Zn₂Li₉ [C2/m, #12] / HSE06 / computed band gap 0.00 eV